a substrate-free ZrO2 film with a thickness of 6 cation layers, cut parallel to the (111) plane of the polar Pca21 crystal (polar axis c, 1 × (OH⁻ on +P face, H⁺ on −P face) per 46 Å² cell, 2 Al on Zr sites and 1 O vacancy per cell, dopants in the outermost cation plane on the negative side) was studied in r2SCAN on r2SCAN+rVV10 geometries (remark: not checked against measurements; includes a lasting rearrangement of the host), where its Al solution energy referenced to α-Al2O3 and m-ZrO2 equals 0.654 eV per Al.